DFT results

When the etch step (*O)2SiF2 + HF(g) → (*O)SiF3 + *OH (HF breaking the Si-O back bond; once the site has reacted with 1 HF) on a-SiO2 with 4.1 OH/nm² (Si site, starting bonds (Å): F 1.57, F 1.57, O 1.61, O 1.61, cell 1.45 nm²) is calculated with HSE06-D3(BJ)//r2SCAN+rVV10 (remark: r2SCAN+rVV10 missed its lab check on barriers; one patch of a glass that a learned potential made; one site of one small amorphous model; the surface is metastable, as it has a lower form), the activation barrier (from the adsorbed state) is 1.55 eV, the transition-state energy (relative to the separated reactants) is 0.87 eV and the reverse barrier is 1.37 eV.
We ran DFT (r2SCAN) on an O atom (bonded to 1 In and 2 Ga; 2.73 Å from the defect) at an O vacancy (charge +2; the missing O was bonded to 3 In and 1 Ga; nearest metals In at 2.0 Å, Ga at 2.2 Å, In at 2.4 Å, In at 2.8 Å and Zn at 3.5 Å) in low-density non-crystalline InGaZnO4 (mass density 4.75 g/cm³) (remark: not checked against measurements; a learned potential made the glass; without the cell's charged background, about 0.2 eV higher per unit of positive charge; with the core hole its sign may differ) and found that its initial-state O 1s binding-energy shift (relative to its element's mean in the defect-free film) is 0.11 eV and its initial-state O 1s binding-energy shift (relative to the same atom without the defect) is 0.37 eV.